DFT results

According to DFT (r2SCAN), IrGa2Al in Cmcm has a mean Bader basin volume (Ir) of 26.5 Å³, a mean Bader basin volume (Ga) of 14.6 Å³ and a mean Bader basin volume (Al) of 8.0 Å³.
At the r²SCAN+rVV10 level, C7H2NBr2Cl in P21/m shows a mean Bader basin volume (C) of 9.8 Å³, a mean Bader basin volume (H) of 5.9 Å³, a mean Bader basin volume (N) of 21.6 Å³, a mean Bader basin volume (Br) of 34.9 Å³ and a mean Bader basin volume (Cl) of 28.4 Å³.
At the r²SCAN+U level, NpLi2F8 in I4/mmm shows a mean Bader basin volume (Li) of 3.5 Å³, a mean Bader basin volume (Np) of 13.0 Å³ and a mean Bader basin volume (F) of 14.1 Å³.
At the DFT (r2SCAN) level, AmSc2Ra3O9 in P-3m1 shows a mean Bader basin volume (Ra) of 25.1 Å³, a mean Bader basin volume (Sc) of 8.6 Å³, a mean Bader basin volume (Am) of 13.2 Å³ and a mean Bader basin volume (O) of 13.8 Å³.
At the r²SCAN+U level, Na3In3CrO8 in R-3m shows a mean Bader basin volume (Na) of 8.1 Å³, a mean Bader basin volume (In) of 12.1 Å³, a mean Bader basin volume (Cr) of 6.9 Å³ and a mean Bader basin volume (O) of 15.1 Å³.
At the DFT (r2SCAN) level, Ba4Rh3ZrO12 in R-3m shows a mean Bader basin volume (Ba) of 22.1 Å³, a mean Bader basin volume (Rh) of 10.4 Å³, a mean Bader basin volume (Zr) of 9.8 Å³ and a mean Bader basin volume (O) of 12.5 Å³.
At the DFT (r2SCAN) level, NiW3P4 in Pm shows a mean Bader basin volume (W) of 13.6 Å³, a mean Bader basin volume (Ni) of 10.4 Å³ and a mean Bader basin volume (P) of 15.3 Å³.
At the r²SCAN+rVV10 level, Li2PdBr5 in Cmcm shows a mean Bader basin volume (Li) of 3.9 Å³, a mean Bader basin volume (Pd) of 15.2 Å³ and a mean Bader basin volume (Br) of 35.7 Å³.
According to r²SCAN+rVV10, Rb4HgP2S8 in P-1 has a mean Bader basin volume (Rb) of 27.6 Å³, a mean Bader basin volume (Hg) of 26.1 Å³, a mean Bader basin volume (P) of 10.2 Å³ and a mean Bader basin volume (S) of 32.5 Å³.
According to DFT (r2SCAN), CuPdSi in P4/nmm has a mean Bader basin volume (Pd) of 16.6 Å³, a mean Bader basin volume (Cu) of 11.2 Å³ and a mean Bader basin volume (Si) of 12.3 Å³.
At the r²SCAN+U level, TaMn2O5 in Cmcm shows a mean Bader basin volume (Mn) of 9.5 Å³, a mean Bader basin volume (Ta) of 9.5 Å³ and a mean Bader basin volume (O) of 14.7 Å³.
According to DFT (r2SCAN), Nb6NiIr in Pm-3 has a mean Bader basin volume (Nb) of 15.6 Å³, a mean Bader basin volume (Ni) of 16.7 Å³ and a mean Bader basin volume (Ir) of 23.3 Å³.
At the DFT (r2SCAN) level, Sn3Au4CaBa2 in P-4m2 shows a mean Bader basin volume (Ba) of 28.0 Å³, a mean Bader basin volume (Ca) of 14.7 Å³, a mean Bader basin volume (Au) of 30.3 Å³ and a mean Bader basin volume (Sn) of 26.4 Å³.
At the DFT (r2SCAN) level, Cu3PdLa2Sb4 in P-4m2 shows a mean Bader basin volume (La) of 23.4 Å³, a mean Bader basin volume (Pd) of 20.8 Å³, a mean Bader basin volume (Cu) of 15.6 Å³ and a mean Bader basin volume (Sb) of 26.8 Å³.
According to DFT (r2SCAN), In2IrRh in P4/mmm has a mean Bader basin volume (Rh) of 17.8 Å³, a mean Bader basin volume (Ir) of 20.2 Å³ and a mean Bader basin volume (In) of 14.2 Å³.
At the DFT (r2SCAN) level, double perovskite EuBa2SbO6 shows a mean Bader basin volume (Ba) of 23.4 Å³, a mean Bader basin volume (Eu) of 14.2 Å³, a mean Bader basin volume (Sb) of 8.8 Å³ and a mean Bader basin volume (O) of 14.1 Å³.
According to DFT (r2SCAN), Zn3Au4Ca2Ge in P-4m2 has a mean Bader basin volume (Ca) of 14.7 Å³, a mean Bader basin volume (Au) of 26.9 Å³, a mean Bader basin volume (Zn) of 15.2 Å³ and a mean Bader basin volume (Ge) of 19.3 Å³.
At the r²SCAN+rVV10 level, Bi3Pd4CaBa2 in P-4m2 shows a mean Bader basin volume (Ba) of 27.7 Å³, a mean Bader basin volume (Ca) of 14.7 Å³, a mean Bader basin volume (Pd) of 25.4 Å³ and a mean Bader basin volume (Bi) of 30.0 Å³.
According to DFT (r2SCAN), InZnCu2S4 in I-42m has a mean Bader basin volume (Cu) of 13.6 Å³, a mean Bader basin volume (Zn) of 13.1 Å³, a mean Bader basin volume (In) of 18.3 Å³ and a mean Bader basin volume (S) of 24.9 Å³.
According to DFT (r2SCAN), Al17Mo4 in C2/c has a mean Bader basin volume (Mo) of 26.5 Å³ and a mean Bader basin volume (Al) of 12.5 Å³.
According to DFT (r2SCAN), Ru2GdBa3O9 in P63/mmc has a mean Bader basin volume (Ba) of 23.1 Å³, a mean Bader basin volume (Gd) of 13.7 Å³, a mean Bader basin volume (Ru) of 9.9 Å³ and a mean Bader basin volume (O) of 13.3 Å³.
According to DFT (r2SCAN), Au5Ag3 in Cmmm has a mean Bader basin volume (Ag) of 15.5 Å³ and a mean Bader basin volume (Au) of 18.5 Å³.
According to r²SCAN+U, SrMnO3 (strontium manganite) in C2/m has a mean Bader basin volume (Sr) of 16.6 Å³, a mean Bader basin volume (Mn) of 6.5 Å³ and a mean Bader basin volume (O) of 13.1 Å³.
According to r²SCAN+rVV10, Ba4GeI3 in P2/c has a mean Bader basin volume (Ba) of 31.9 Å³, a mean Bader basin volume (Ge) of 52.8 Å³ and a mean Bader basin volume (I) of 53.6 Å³.